Computed values

| compound | space group | case | theory | remark | result |
|---|---|---|---|---|---|
| reactant complex of the gas-phase reaction Ru(cyclo[CHCHCHCHN])(EtCp) + C6H5OH → Ru(OC6H5)(cyclo[CHCHCHCHN]) + EtCpH | - | singlet; second reactant: a molecular model of a phenolic hydroxyl; surface modeled: an oxidised carbon mask, or a resist; EtCpH: 1-ethylcyclopentadiene | ωB97M-V//ωB97X-D3(BJ) | not checked against measurements | relative enthalpy at 298 K (vs. separated reactants) -52.2 kJ mol⁻¹ |
| bilayer CaI2 (parallel stacking) sliding AbC AbC to AbC BcA | - | stacking sequence read from the bottom up, capital letters denote anions | rev-vdW-DF2 | not checked against measurements | in-plane lattice parameter a constrained to the monolayer value 4.460 Å |
| nitrided SiO2 film on the polar 4H-SiC surfaces | - | O atom (bonded to 2 Si at 1.59 to 1.61 Å with an angle of 138°; 4.2 Å from the defect's centre; 3.0 Å into the amorphous SiO2 from the interface at the Si face (0001) of 4H-SiC) at interstitial H (charge +1; 1.4 Å into the amorphous SiO2 from the interface at the Si face (0001) of 4H-SiC) in a stack | HSE06 ΔSCF | atoms' shifts narrowly missed their lab check; one small model of the interface | O 1s binding energy shift relative to the average inside the defect-free amorphous SiO2 0.14 eV |
| HfC | Fm-3m, cubic | Ni solute, rich limits from the elemental reference phases or the onset of spontaneous vacancy formation, neglecting secondary compound phases | PBEsol on r²SCAN geometries | the same calculation in r2SCAN missed its lab check; this route is in doubt | equilibrium activation energy Q for diffusion via Hf vacancies in the Hf-rich limit, measured from its lowest-energy site 13.64 eV; Q (V_Hf mechanism, equilibrium, C-rich, from the most stable site) 9.99 eV |